Calculated properties

DFT-r2SCAN run on rhombohedral YBiO₃ [R3c] finished: C11 = 111 GPa, C12 = 54.8 GPa, C13 = 14.7 GPa, C33 = 70.5 GPa, C44 = 27.2 GPa, C14 = 13.1 GPa
DFT-r2SCAN run on pyrite-type NiSe2 [Pa-3] finished: C11 = 152 GPa, C12 = 39.3 GPa, C44 = 54.4 GPa
DFT-r2SCAN run on tetragonal PuOF [P4/nmm] finished: C11 = 198 GPa, C12 = 97.5 GPa, C13 = 75.3 GPa, C33 = 207 GPa, C44 = 35.1 GPa, C66 = 78.1 GPa
r²SCAN+U run on monoclinic KCo(HCO₂)₃ [C2/c] finished: C11 = 49.9 GPa, C12 = 24.8 GPa, C13 = 25.2 GPa, C22 = 66.4 GPa, C23 = 19.6 GPa, C33 = 41.7 GPa
DFT-r2SCAN run on Zr3ZnIn2 [P4/mmm] finished: C11 = 158 GPa, C12 = 69.6 GPa, C13 = 79.9 GPa, C33 = 148 GPa, C44 = 76.4 GPa, C66 = 40.1 GPa
DFT-r2SCAN run on tetragonal FeNi₂Rh₅ [I4/mmm] finished: C11 = 341 GPa, C12 = 197 GPa, C13 = 184 GPa, C33 = 324 GPa, C44 = 152 GPa, C66 = 152 GPa
r²SCAN+rVV10 run on C8H6Br4 [P-1] finished: C44 = 1.9 GPa, C55 = 4.7 GPa, C66 = 7.2 GPa, C14 = 0.3 GPa, C15 = 0.2 GPa, C16 = 0.9 GPa
DFT-r2SCAN run on monoclinic V₅W₅Si₆ [Cm] finished: C46 = -9.7 GPa
DFT-r2SCAN run on monoclinic Mg₃Ag₄Ga₂ [C2/m] finished: C44 = 30.2 GPa, C55 = 21.9 GPa, C66 = 43.1 GPa, C15 = -22.8 GPa, C25 = 14.9 GPa, C35 = 18.5 GPa
DFT-r2SCAN run on Ba2Mn3Sb2O2 [I4/mmm] finished: C11 = 104 GPa, C12 = 45.6 GPa, C13 = 33.2 GPa, C33 = 72.1 GPa, C44 = 41.3 GPa, C66 = 50.8 GPa
DFT-r2SCAN run on monoclinic Sr₃Zn₂Sn₄ [C2/m] finished: C44 = 26.5 GPa, C55 = 28.2 GPa, C66 = 34.1 GPa, C15 = -6.5 GPa, C25 = -7.6 GPa, C35 = -13.0 GPa
r²SCAN+rVV10 run on BaAg2VSe3S [P1] finished: C44 = 13.7 GPa, C55 = 14.8 GPa, C66 = 19.5 GPa, C14 = 3.7 GPa, C15 = -3.1 GPa, C16 = -5.9 GPa
DFT-r2SCAN run on monoclinic Y₆Ge₃AsS₂ [C2/m] finished: C46 = -21.1 GPa
DFT-r2SCAN run on orthorhombic perovskite SrTcO₃ [Pnma] finished: C11 = 297 GPa, C12 = 107 GPa, C13 = 148 GPa, C22 = 317 GPa, C23 = 137 GPa, C33 = 291 GPa
r²SCAN+rVV10 run on monoclinic BaBiAlS₄ [P2₁/m] (remark: elastically unstable) finished: C46 = -8.7 GPa
r²SCAN+rVV10 run on C24H34CoN2O10 [P-1] finished: C24 = 8.3 GPa, C25 = 7.5 GPa, C26 = 7.4 GPa, C34 = 15.3 GPa, C35 = 13.7 GPa, C36 = 9.0 GPa